We ran PBEsol on the (111) surface plane of RuGe2 (#225) (10.2 Å thick layer) and found that its mean distance to the nearest neighbour is 2.504 Å, its distance between the film's outermost nuclei is 8.035 Å and its shortest distance between two atoms is 2.499 Å.

When the (10-10) surface plane of InGaS3 (#155) (7.4 Å thick layer) is calculated with PBEsol, the mean distance to the nearest neighbour is 2.352 Å, the distance between the film's outermost nuclei is 7.396 Å and the shortest distance between two atoms is 2.244 Å.

We ran PBE on the (0001) surface plane of In (#194) (5.5 Å thick layer) and found that its mean distance to the nearest neighbour is 3.383 Å, its distance between the film's outermost nuclei is 2.815 Å and its shortest distance between two atoms is 3.383 Å.

When a two-dimensional structure of Ge2WCrTe6 (#146) (1L nanosheet) is calculated with PBE+D3(BJ), the mean distance to the nearest neighbour is 2.608 Å, the height between the outermost atoms is 3.471 Å and the lattice constant a is 6.856 Å.

We ran PBEsol on the (11-20) surface plane of Na2MnN2 (#164) (5.9 Å thick layer) (remark: doubtful) and found that its mean distance to the nearest neighbour is 2.003 Å, its distance between the film's outermost nuclei is 6.158 Å and its shortest distance between two atoms is 1.704 Å.

We ran PBEsol on the (001) surface plane of rock salt CaO (#225) (11.9 Å thick layer) and found that its mean distance to the nearest neighbour is 2.349 Å, its distance between the film's outermost nuclei is 9.491 Å and its shortest distance between two atoms is 2.335 Å.

We ran PBEsol on the (100) surface plane of MgCdZnO3 (#44) (6.7 Å thick layer) and found that its mean distance to the nearest neighbour is 1.955 Å, its distance between the film's outermost nuclei is 5.139 Å and its shortest distance between two atoms is 1.877 Å.

We ran PBEsol on the (100) surface of Ru5Rh (C2/m) (13.1 Å film) and found that its mean distance to the nearest neighbour is 2.600 Å, its distance between the film's outermost nuclei is 10.79 Å and its shortest distance between two atoms is 2.567 Å.

We ran PBEsol on the (11-20) surface plane of In2GaAs2Sb (#156) (8.6 Å thick layer) and found that its mean distance to the nearest neighbour is 2.580 Å, its distance between the film's outermost nuclei is 7.637 Å and its shortest distance between two atoms is 2.464 Å.

When the (110) surface plane of B2 PdIn (13.8 Å thick layer) is calculated with PBEsol, the mean distance to the nearest neighbour is 2.766 Å, the distance between the film's outermost nuclei is 11.74 Å and the shortest distance between two atoms is 2.703 Å.

When the (001) surface plane of NiO (#225) (8.4 Å thick layer) is calculated with PBE (remark: not the ground state), the mean distance to the nearest neighbour is 2.082 Å, the distance between the film's outermost nuclei is 6.347 Å and the shortest distance between two atoms is 2.074 Å.

We ran PBEsol on the (100) surface of Pb6S3Se2Te (C2/m) (19.2 Å film) and found that its mean distance to the nearest neighbour is 2.872 Å, its distance between the film's outermost nuclei is 17.17 Å and its shortest distance between two atoms is 2.665 Å.

We ran PBE on the (001) surface of CoNiGeSi (P21/m) (11.9 Å film) and found that its mean distance to the nearest neighbour is 2.294 Å, its distance between the film's outermost nuclei is 10.69 Å and its shortest distance between two atoms is 2.255 Å.

We ran PBEsol on a (0001)-oriented film of Co (approx. thickness 8 Å, Cu instead of the outermost Co) and found that its mean distance to the nearest neighbour is 2.413 Å, its height between the outermost atoms is 6.075 Å and its distance from a replaced site to the nearest atom of the rest of the film is 2.521 Å.

When the (100) surface plane of K3AuGe4 (#59) (13.1 Å thick layer) is calculated with PBEsol, the mean distance to the nearest neighbour is 2.787 Å, the distance between the film's outermost nuclei is 12.22 Å and the shortest distance between two atoms is 2.537 Å.

When the (100) surface plane of In3AsSb2 (#44) (9.2 Å thick layer) is calculated with PBE, the mean distance to the nearest neighbour is 2.734 Å, the distance between the film's outermost nuclei is 7.629 Å and the shortest distance between two atoms is 2.655 Å.

When the (110) surface plane of AuAgIn (#216) (9.0 Å thick layer) is calculated with PBEsol, the mean distance to the nearest neighbour is 2.738 Å, the distance between the film's outermost nuclei is 6.918 Å and the shortest distance between two atoms is 2.718 Å.

We ran PBEsol on the (11-20) surface plane of WMoC (#156) (6.1 Å thick layer) and found that its mean distance to the nearest neighbour is 2.062 Å, its distance between the film's outermost nuclei is 4.755 Å and its shortest distance between two atoms is 2.019 Å.

We ran r2SCAN on the (010) surface plane of Al5GaSb6 (#8) (13.2 Å thick layer) and found that its mean distance to the nearest neighbour is 2.662 Å, its distance between the film's outermost nuclei is 11.49 Å and its shortest distance between two atoms is 2.644 Å.

We ran PBE on the (010) surface of Ga2GeSiO7 (Cm) (4.1 Å film) and found that its mean distance to the nearest neighbour is 1.785 Å, its distance between the film's outermost nuclei is 3.005 Å and its shortest distance between two atoms is 1.696 Å.

When a two-dimensional structure of ZrSnS2Se2 (#10) (2 monolayers) is calculated with PBE+D3(BJ), the mean distance to the nearest neighbour is 2.609 Å, the height between the outermost atoms is 9.284 Å and the mean spacing of the layers is 5.986 Å.

We ran rev-vdW-DF2 on a two-dimensional structure of BN (#42) (5 monolayers) and found that its mean distance to the nearest neighbour is 1.449 Å, its height between the outermost atoms is 13.07 Å and its mean spacing of the layers is 3.267 Å.

We ran PBEsol on the (11-20) surface plane of CsRbSnF6 (#156) (12.4 Å thick layer) and found that its mean distance to the nearest neighbour is 2.182 Å, its distance between the film's outermost nuclei is 11.83 Å and its shortest distance between two atoms is 1.951 Å.

When the (010) surface of Pd2Pt4Ge3 (Amm2) (11.6 Å film) is calculated with LDA, the mean distance to the nearest neighbour is 2.458 Å, the distance between the film's outermost nuclei is 9.802 Å and the shortest distance between two atoms is 2.361 Å.